Formula	Symmetry	System	Functional	Result
Tl2Se	P-3m1	on the lattice of In2Se	r2SCAN meta-GGA	mean distance to the nearest neighbour 2.925 Å; mean distance from the Tl site to its 6 nearest neighbours 3.076 Å
Sr4AsBiO	I4mm	keeping the Sr4PBiO lattice	r2SCAN meta-GGA	mean distance to the nearest neighbour 2.776 Å; mean distance from the As site to its 13 nearest neighbours 3.542 Å
SrHfSe3 (strontium hafnium selenide)	P-1	keeping the BaHfSe3 lattice	HSE06 hybrid DFT	mean distance to the nearest neighbour 2.753 Å; mean distance from the Sr site to its 9 nearest neighbours 3.562 Å
Al2MgSe4	R-3m	keeping the MgAl2S4 lattice	rev-vdW-DF2	mean distance to the nearest neighbour 2.338 Å; mean distance from the Se site to its first shell of neighbours 2.366 Å
Si6GeC5	P31m	applied [1-100]–[0001] shear of +1.5%	HSE06 hybrid DFT	mean distance to the nearest neighbour 1.932 Å; shortest distance from Si to its first shell of neighbours 1.868 Å; longest distance from Si to its first shell of neighbours 1.969 Å
In3Al2P4Sb	R3m	+4.5% biaxial strain in the (0001) plane, other dimensions held	r2SCAN meta-GGA	mean distance to the nearest neighbour 2.558 Å; shortest distance from Sb to its first shell of neighbours 2.689 Å; longest distance from Sb to its first shell of neighbours 2.762 Å
ZnV2Zr3	P4/mmm	keeping the Zr3Ti2Zn lattice	r2SCAN meta-GGA	mean distance to the nearest neighbour 2.982 Å; mean distance from the V site to its 12 nearest neighbours 3.013 Å
Ta2O5 (tantala)	Pmmn	+2% strain along the [001] axis, no transverse cell relaxation	r2SCAN meta-GGA	mean distance to the nearest neighbour 1.886 Å; shortest distance from O to its first shell of neighbours 1.827 Å; longest distance from O to its first shell of neighbours 2.202 Å
Ga3In2As4Sb	R3m	keeping the In2Ga3P4Sb lattice	r2SCAN meta-GGA	mean distance to the nearest neighbour 2.452 Å; mean distance from the As site to its 4 nearest neighbours 2.494 Å
Ni2TiLa	Amm2	keeping the LaScNi2 lattice	r2SCAN meta-GGA	mean distance to the nearest neighbour 2.493 Å; mean distance from the Ti site to its 7 nearest neighbours 2.787 Å
Ga2InAs3	P63mc	keeping the InGa2P3 lattice	r2SCAN meta-GGA	mean distance to the nearest neighbour 2.397 Å; mean distance from the As site to its 4 nearest neighbours 2.431 Å
Au4Al3Ca	P4/mmm	keeping the CaMg3Au4 lattice	r2SCAN meta-GGA	mean distance to the nearest neighbour 2.855 Å; mean distance from the Al site to its first shell of neighbours 2.976 Å
TiHfC	Fmmm	keeping the HfMoC lattice	DFT (PBEsol)	mean distance to the nearest neighbour 2.391 Å; mean distance from the Ti site to its 4 nearest neighbours 2.385 Å
FeCsF6	R-3m	keeping the CsOsF6 lattice	HSE06 hybrid DFT	mean distance to the nearest neighbour 1.940 Å; mean distance from the Fe site to its 6 nearest neighbours 1.744 Å
AgAlBaGe2	I-4m2	keeping the BaMgAgGe2 lattice	r2SCAN meta-GGA	mean distance to the nearest neighbour 2.873 Å; mean distance from the Al site to its 4 nearest neighbours 2.716 Å
V3S4Se2	P3m1	keeping the Sn3S4Se2 lattice	r²SCAN+D3(BJ)	mean distance to the nearest neighbour 2.469 Å; mean distance from the V site to its 6 nearest neighbours 2.495 Å
Cd3AgLa2	P-6m2	keeping the La2AgIn3 lattice	DFT (PBEsol)	mean distance to the nearest neighbour 3.004 Å; mean distance from the Cd site to its first shell of neighbours 3.189 Å
Ga2Si2S3O3	P1	on the lattice of Al2Si2S3O3	r2SCAN meta-GGA	mean distance to the nearest neighbour 1.857 Å; mean distance from the Ga site to its 3 nearest neighbours 2.012 Å
C40 tantalum digermanide	-	applied [0001]–[1-100] shear of +1.5%	r2SCAN meta-GGA	mean distance to the nearest neighbour 2.656 Å; shortest distance from Ta to its first shell of neighbours 2.664 Å; longest distance from Ta to its first shell of neighbours 2.895 Å
GaScMgS4	Imma	keeping the MgScInS4 lattice	r2SCAN meta-GGA	mean distance to the nearest neighbour 2.442 Å; mean distance from the Ga site to its 4 nearest neighbours 2.375 Å
Al2V2Zr	P4/mbm	keeping the ZrTi2Al2 lattice	r2SCAN meta-GGA	mean distance to the nearest neighbour 2.710 Å; mean distance from the V site to its 6 nearest neighbours 2.730 Å
CdZnZrSc	I4/mmm	keeping the YZrZnCd lattice	r2SCAN meta-GGA	mean distance to the nearest neighbour 3.046 Å; mean distance from the Sc site to its 14 nearest neighbours 3.257 Å
Zr3GeO8	I-42m	+2.25% shear strain between [001] and [110]	r2SCAN meta-GGA	mean distance to the nearest neighbour 1.941 Å; shortest distance from O to its first shell of neighbours 1.774 Å; longest distance from O to its first shell of neighbours 2.194 Å
SnHf2Ba3O9	P-3m1	keeping the Ba3Ti2SnO9 lattice	r2SCAN meta-GGA	mean distance to the nearest neighbour 2.183 Å; mean distance from the Hf site to its 6 nearest neighbours 2.026 Å
Ga2CuAuO4	P-6m2	keeping the AgCuGa2O4 lattice	r2SCAN meta-GGA	mean distance to the nearest neighbour 1.951 Å; mean distance from the Au site to its 2 nearest neighbours 2.101 Å
zircon-type hafnium orthosilicate	-	ε_biax = +2% in the (100) plane, all other strains zero	r2SCAN meta-GGA	mean distance to the nearest neighbour 1.721 Å; shortest distance from Si to its first shell of neighbours 1.639 Å; longest distance from Si to its first shell of neighbours 1.641 Å
SICl	P1	keeping the SeICl lattice	r²SCAN+D3(BJ)	mean distance to the nearest neighbour 2.306 Å; mean distance from the S site to its first shell of neighbours 2.227 Å
Hf2SnSb3	P-4m2	+2.25% biaxial strain in the (100) plane, other dimensions held	r2SCAN meta-GGA	mean distance to the nearest neighbour 3.016 Å; shortest distance from Sn to its first shell of neighbours 2.903 Å; longest distance from Sn to its first shell of neighbours 3.135 Å
Ni2TaSi2	I4/mmm	keeping the HfNi2Si2 lattice	r2SCAN meta-GGA	mean distance to the nearest neighbour 2.371 Å; mean distance from the Ta site to its 16 nearest neighbours 2.958 Å
Zn2CdRbKSe4	Cm	keeping the KRbMgZn2Se4 lattice	r2SCAN meta-GGA	mean distance to the nearest neighbour 2.691 Å; mean distance from the Cd site to its 10 nearest neighbours 3.102 Å
Al2CuAsS2	I-4m2	keeping the CuGa2AsS2 lattice	HSE06 hybrid DFT	mean distance to the nearest neighbour 2.339 Å; mean distance from the Al site to its 4 nearest neighbours 2.368 Å
Ba2GaNbO6	Fm-3m	+3% biaxial strain in the (111) plane, other dimensions held	r2SCAN meta-GGA	mean distance to the nearest neighbour 2.205 Å; shortest distance from Nb to its first shell of neighbours 2.029 Å; longest distance from Nb to its first shell of neighbours 2.029 Å